DFT results

AuIn2NiPd (11-20) surface [No. 156], slab thickness = 4.3 Å | DFT-PBEsol | theoretical E_gap: 0.0 eV
LaPd9Y2 [No. 123], N_i (q = 0) center, supercell size: 24 atoms | r²SCAN+D3(BJ) | N(E) within ~0.4 eV of EF: 0.229 states/eV per atom
AgAuGa2Se4 [No. 82], Na_Ag center, site fraction 1/5 | HSE12+SOC | theoretical maximum gap around the Fermi energy: 1.168 eV | theoretical HOMO-LUMO energy gap ΔEHL: 1.168 eV
Mo8TaW3 [No. 71] | DFT-HSE06 | theoretical E_gap: 0.0 eV
potassium cuprate(III) (KCuO2) [No. 63] | GAM | theoretical E_gap: 0.8 eV
Au5Y3 (10-10) surface [No. 189], slab thickness = 6.3 Å | DFT-r2SCAN | N(E) within ~0.2 eV of EF: 0.711 states/eV per atom
AuBaLaTe3 [No. 63], Va_La (q = 0) center, 36-atom simulation cell, with respect to the elemental phases | SevenNet-0 (machine-learned potential) | formation enthalpy: 4.5 eV
Au2Ge2La [No. 129], Va_Au (q = 0) center (4-fold site), 30-atom simulation cell, with respect to the elemental phases | SG4 (remark: doubtful: it includes the strain energy of another functional's geometry) | formation enthalpy: 1.4 eV